Crystal	Case	Functional	Remark	Result
pristine TiN(100)	reaction [C4H9S]* + Ru(EtCp)2 → EtCp* + [C4H9S]Ru(EtCp) (Ru(EtCp)2 = bis(ethylcyclopentadienyl)ruthenium) at a full inhibitor layer of butanethiol (bound by BuSH → C4H9S* + ½ H2; 5.6 per nm²), less one molecule per cell,, 10 Pa gas pressure, 1.78 nm² cell	transition-state theory on r2SCAN+rVV10	not checked against measurements; from a constrained structure, not a true saddle; the final products' energy is unknown; the reference layer relaxed to a lower form; with estimated vibrations	log10 of the net rate per site in s⁻¹, ignoring competing reactions (150 °C) -50.4; log10 of the net rate per site in s⁻¹, ignoring competing reactions (250 °C) -41.0; log10 of the net rate per site in s⁻¹, ignoring competing reactions (350 °C) -34.5
methylated amorphous SiO2 (a model of SiOCH), with 2.8 Si-CH3 and 1.4 OH per nm²	reaction O-H* + SiH3(NiPr2) → O-SiH2(NiPr2)* + H2 (SiH3(NiPr2) = (diisopropylamino)silane), 1.45 nm² cell, gas at 10 Pa	transition-state theory on r2SCAN+rVV10	this method missed its lab check on sticking probabilities; one patch of a glass that a learned potential made; the slab may have a lower form; with estimated vibrations	log10 of the net rate per site in s⁻¹, ignoring competing reactions (150 °C) -12.9; log10 of the net rate per site in s⁻¹, ignoring competing reactions (250 °C) -11.0; log10 of the net rate per site in s⁻¹, ignoring competing reactions (350 °C) -9.7; log10 of the net rate per site in s⁻¹, ignoring competing reactions (450 °C) -8.7
amorphous Si3N4 with surface densities of 4.3 NH2 and 4.3 NH per nm²	reaction NH2* + imidazole → N2C3H3* + NH3, 10 Pa gas pressure, 1.16 nm² cell	transition-state theory on HSE06-D3(BJ)//r2SCAN+rVV10	r2SCAN+rVV10 missed its lab check on sticking probabilities; its edge-sharing tetrahedra may be unusually reactive; one patch of a glass that a learned potential made; other bonds change too; the slab has a lower form; with estimated vibrations	log10 of the net rate per site in s⁻¹, ignoring competing reactions (150 °C) -10.0; log10 of the net rate per site in s⁻¹, ignoring competing reactions (250 °C) -8.2; log10 of the net rate per site in s⁻¹, ignoring competing reactions (350 °C) -7.0; log10 of the net rate per site in s⁻¹, ignoring competing reactions (450 °C) -6.1
hydroxylated monoclinic HfO2(-111) surface with 2.3 terminal and 2.3 bridging OH groups per nm²	reaction Hf(NMe2)4 → Hf(NMe2)3* + NMe2* (with further changes of bonds; Hf(NMe2)4 = tetrakis(dimethylamido)hafnium), 10 Pa gas pressure, 1.31 nm² cell	transition-state theory on r2SCAN+rVV10	this method missed its lab check on sticking probabilities; other bonds change too; with estimated vibrations	log10 of the net rate per site in s⁻¹, ignoring competing reactions (150 °C) 2.9; log10 of the net rate per site in s⁻¹, ignoring competing reactions (250 °C) 4.0; log10 of the net rate per site in s⁻¹, ignoring competing reactions (350 °C) 4.0; log10 of the net rate per site in s⁻¹, ignoring competing reactions (450 °C) 4.0
pristine W(110)	reaction Hf(OtBu)4 → C16H35HfO4* + H* (by C-H scission; Hf(OtBu)4 = tetrakis(tert-butoxo)hafnium) at a full inhibitor layer of acetylacetone (enol) (bound by Hacac → C5H7O2* + ½ H2; 2.7 per nm²), 10 Pa gas pressure, 1.48 nm² cell	transition-state theory on optB88-vdW//r2SCAN+rVV10	not checked against measurements; assumes that the H is carried off; with estimated vibrations	log10 of the net rate per site in s⁻¹, ignoring competing reactions (150 °C) -25.4; log10 of the net rate per site in s⁻¹, ignoring competing reactions (250 °C) -22.0; log10 of the net rate per site in s⁻¹, ignoring competing reactions (350 °C) -19.7
pristine Ru(0001)	reaction [C4H10O3P]H* + HfI4 → [C4H10O3P]HfI3* + HI at a full inhibitor layer of butylphosphonic acid (bound by BuPO3H2 → PC4H10O3* + ½ H2; 5.7 per nm²), 10 Pa gas pressure, 1.57 nm² cell	transition-state theory on r2SCAN+rVV10	not checked against measurements; from a constrained structure, not a true saddle; the final products' energy is unknown; the reference layer relaxed to a lower form; with estimated vibrations	log10 of the net rate per site in s⁻¹, ignoring competing reactions (150 °C) -43.4; log10 of the net rate per site in s⁻¹, ignoring competing reactions (250 °C) -35.4; log10 of the net rate per site in s⁻¹, ignoring competing reactions (350 °C) -30.0
a-Al2O3 (7.2 OH/nm²)	reaction O-H* + SiMe2(NMe2)2 → O-SiMe2(NMe2)* + HNMe2 (SiMe2(NMe2)2 = bis(dimethylamino)dimethylsilane), 10 Pa gas pressure, 1.11 nm² cell	transition-state theory on HSE06-D3(BJ)//r2SCAN+rVV10	r2SCAN+rVV10 missed its lab check on sticking probabilities; a higher saddle may lie on the way; one patch of a glass that a learned potential made; the slab has a lower form	log10 of the net rate per site in s⁻¹, ignoring competing reactions (150 °C) -0.5; log10 of the net rate per site in s⁻¹, ignoring competing reactions (250 °C) -1.4; log10 of the net rate per site in s⁻¹, ignoring competing reactions (350 °C) -2.1; log10 of the net rate per site in s⁻¹, ignoring competing reactions (450 °C) -2.5
bare Si(100), with buckled dimers (p(2×2))	reaction AsH3 → AsH2* + H*, 1.18 nm² cell, gas at 10 Pa	transition-state theory on optB88-vdW//r2SCAN+rVV10	r2SCAN+rVV10 missed its lab check on sticking probabilities; a by-product's leaving isn't counted; a lower path may exist	log10 of the net rate per site in s⁻¹, ignoring competing reactions (150 °C) 4.5; log10 of the net rate per site in s⁻¹, ignoring competing reactions (250 °C) 4.4; log10 of the net rate per site in s⁻¹, ignoring competing reactions (350 °C) 4.2; log10 of the net rate per site in s⁻¹, ignoring competing reactions (450 °C) 2.4